{"compound": "AlSiP", "space_group": "P3m1", "method": "evGW0", "calculated bandgap [eV]": 1.95}
{"compound": "C49 HfSi2", "space_group": "Cmcm", "method": "r²SCAN", "calculated bandgap [eV]": 0.00, "experimental value": "band gap 0 eV (metallic, no gap)"}
{"compound": "CaWN3", "space_group": "C2/m", "method": "HSE", "calculated bandgap [eV]": 1.44}
{"compound": "Bi2SeS2", "space_group": "R-3m", "method": "HSE", "calculated bandgap [eV]": 1.41}
{"compound": "chalcopyrite BeGeAs2", "method": "r²SCAN+rVV10", "calculated bandgap [eV]": 0.88}
{"compound": "Mo5As4", "space_group": "I4/m", "method": "r²SCAN", "calculated bandgap [eV]": 0.00}
{"compound": "Zr2La2O7", "space_group": "Fd-3m", "system": "start: r²SCAN", "method": "GW (G0W0@r²SCAN)", "calculated bandgap [eV]": 6.02}
{"compound": "Ta2Hf3Ge3", "space_group": "P63/mcm", "method": "r²SCAN+rVV10", "calculated bandgap [eV]": 0.00}